Compound & Space group & System & Method & Remark & Smallest-magnitude principal value of the ¹¹B hyperfine tensor [MHz] & Intermediate-magnitude principal value of the ¹¹B hyperfine tensor [MHz] & ¹¹B hyperfine tensor eigenvalue of largest magnitude [MHz] & Core spin-polarisation contribution to the ¹¹B Fermi contact term [MHz] \\
\hline
h-BN & P63/mmc & C on N's site next to C on N's site, at the measured lattice, charge +1, spin 1/2, about C2v symmetry, nucleus: B with 3 N at 1.44 Å, 3.9 Å from the atom with the most spin & hybrid DFT (HSE06) & in a test radical the isotropic part was over 25% off the all-electron value & -2.56 & -4.76 & -5.11 & 0.60 \\